First-principles data

[r2SCAN+rVV10] bare amorphous InGaZnO4, surface Ga atom (bonded to 4 O, and to O of the adsorbate; 1.9 Å below the adsorbate-free surface's top heavy atom) beside intact adsorbed Si(OEt)4, coverage 0.86 per nm² (remark: one small patch, and a learned potential made the glass; at best metastable, as a reacted form is lower): smallest bonded Ga–O distance = 1.85 angstrom, longest Ga-O bond distance = 2.17 angstrom, substrate–adsorbate bond distance d(Ga–O) = 1.90 angstrom